Calculated properties

crystal & symmetry & theory & 5d orbital population per La atom (occupied states) & centroid of the occupied La 5d PDOS (E$_F$ = 0) [eV] & 4f orbital population per La atom (occupied states) & centroid of the occupied La 4f PDOS (E$_F$ = 0) [eV] \\
\hline
La$_7$Ca & #225 & DFT (r2SCAN) & 2.4 & -0.82 & 0.1 & -0.52 \\